First-principles data

[r²SCAN] substitutional N on an O site near the amorphous Al₂O₃/amorphous InGaZn₄O₇ interface, 6.4 Å into the a-InGaZn₄O₇ from interface 1 (remark: one site in one model; a metastable level in HSE06; the glass itself may hold the carrier; a nearby site is lower; a lower state of another sort isn't counted; includes a wider rearrangement of the stack; the same calculation in HSE06 missed its lab check): ε(+5/+4) − E_VBM, a-InGaZn₄O₇ = 0.56 eV
[HSE06] V_O+NH near the interface of amorphous HfO₂ on amorphous InGaZn₄O₇, 0.2 Å into the a-HfO₂ from interface 1 (remark: one site in one model; the passivant doesn't stay bonded at the defect; the defect moves or rebonds away from this site; includes a wider rearrangement of the stack; its depth differs with its charge; this method missed its lab check): ε(+4/+3) − E_VBM, a-InGaZn₄O₇ = 1.45 eV